We ran harmonic transition-state theory on optB88-vdW//rev-vdW-DF2 on the reaction acac* + HI* → Hacac* + I* on Ir(111) (Hacac: acetylacetone (enol), acac: acetylacetonate) (remark: the same calculation in rev-vdW-DF2 missed its lab check on barriers; the path may rise further; only an estimate, as no saddle converged) and found that its log10 of the forward rate constant in s⁻¹ (200 °C, per site at unit coverages) is 6.3, its log10 of the forward rate constant in s⁻¹ (300 °C, per site at unit coverages) is 7.5, its log10 of the forward rate constant in s⁻¹ (400 °C, per site at unit coverages) is 8.2 and its log10 of the backward rate constant in s⁻¹ (300 °C, per site at unit coverages) is -4.3.

We ran PBE0-D3(BJ)//ωB97X-D3(BJ) on the splitting of a free RuO$_{2}$H molecule into neutral RuO$_{2}$ and H fragments (remark: not checked against measurements) and found that its bond dissociation energy at 0 K is 2.61 eV.

We ran r2SCAN+rVV10 on the etch step (*Ge)(*Si)SiCl2 + HCl(g) → (*Si)SiCl3 + *GeH (HCl breaking the Si-Ge back bond; once the site has reacted with 1 Cl2) on Si0.5Ge0.5(100)-(2×1), with one Cl on each dimer atom (1.22 nm² cell) (remark: this method missed its lab check on barriers; a lower path may exist; includes the strain of a crowded layer; one random arrangement of the alloy; other bonds change too) and found that its reverse barrier is 1.15 eV.

When the gas-phase dissociation SiF(OEt)⁺ → Si(OEt)⁺ + F is calculated with ωB97M-V//ωB97X-D3(BJ) (remark: not checked against measurements), the dissociation energy at 0 K is 3.10 eV.